* surface decomposition of CH2CCHCCH* to CH2CCHCC* + H* on the Al termination of NiAl(100): harmonic transition-state theory on r²SCAN+rVV10//rev-vdW-DF2 (remark: the same calculation in rev-vdW-DF2 missed its lab check on barriers) log10 of the forward rate coefficient in s⁻¹ at 200 °C 0.9, log10 of the forward rate coefficient in s⁻¹ at 300 °C 3.1, log10 of the forward rate coefficient in s⁻¹ at 400 °C 4.7, base-10 logarithm of the per-site reverse rate constant in s⁻¹ at 300 °C and unit coverages 5.3, log10 of the reaction probability per gas-surface collision at 300 °C 0.0